Computed values

Within RPBE//rev-vdW-DF2, the elementary step C2* → 2C* on the (111) facet of Cu (remark: not checked against measurements) is found to have a reaction energy (each species adsorbed separately) of 3.19 eV.